DFT results

## Cr2I5Br, sheet
vdW-DF2 results
remark: doubtful: it includes the strain energy of another functional's geometry
alloy formation energy referenced to the corresponding CrI3 and CrBr3 sheets: 3.203 meV atom⁻¹